Computed values

low-density a-InGaZnO4 (ρ = 5.24 g/cm³), H atom (neighbours Zn at 1.69 Å (which has 4 O), In at 2.18 Å (5 O); nearest O at 2.27 and 2.44 Å) with the most spin in its sphere at interstitial H (charge 0; as H on metal; nearest metals Zn at 1.7 Å, In at 2.2 Å, Zn at 2.5 Å, Ga at 2.8 Å and In at 3.1 Å) / HSE06 on r2SCAN geometries (remark: a learned potential made the glass; the structure isn't a minimum in HSE06; this form is never the stable one in HSE06) / net s spin on the atom (in its PAW sphere): 0.214 electrons